Calculated properties

(10-10)-oriented Ge4Rh surface (P3121), 3.6 Å thin film by HISS → work function 4.82 eV
(110)-oriented HfPd2Sr surface (P4/mmm), 7.2 Å thin film by BLYP → work function 2.63 eV
MgScZr2, thin film exposing the (110) face, thickness ≈ 9 Å, Cd substituted for the outermost Mg by v2-sregTM → work function 3.61 eV
(10-10)-oriented N2TiZr surface (P-3m1), 3.6 Å thin film by PBEsol → work function 3.46 eV
Ti4CuZn (P4/mmm), (110) surface, 10.3 Å film by optPBE-vdW → work function 4.24 eV
(11-20)-oriented Al2AsB3P4 surface (R3m), 5.2 Å thin film by r2SCAN → work function 5.13 eV
(110)-oriented AgCu surface (P4/mmm), 6.1 Å thin film by PBEsol → work function 4.63 eV
BaCaZn, thin film exposing the (100) face, film thickness ~14 Å, plane indexed on the ordered lattice by PBEsol → work function 2.80 eV
EuRu2As2, (101) film, about 8 Å thick, with Si for the outermost As by PBEsol → work function 4.69 eV
(10-10)-oriented Pd2SbY surface (P63/mmc), 11.7 Å thin film by HSE03 → work function 3.50 eV
(101)-oriented Al5CuNi4 surface (P4/mmm), 8.5 Å thin film by optB88-vdW → work function 4.26 eV
Ge3SiC4 (Cm), (010) surface, 6.5 Å film by r2SCAN → work function 4.81 eV
(110)-oriented Co5Mn surface (P4/mmm), 3.4 Å thin film by HSE06 (remark: doubtful) → work function 3.92 eV
AgCuLaY, thin film exposing the (110) face, thickness ≈ 8 Å, Au substituted for the outermost Ag by PBEsol → work function 3.09 eV
SSe2SnTe3W2, 2D form by r2SCAN+rVV10 → work function 4.85 eV
In2Te, thin film exposing the (100) face, thickness ≈ 9 Å, Ag substituted for the outermost In by r2SCAN → work function 4.75 eV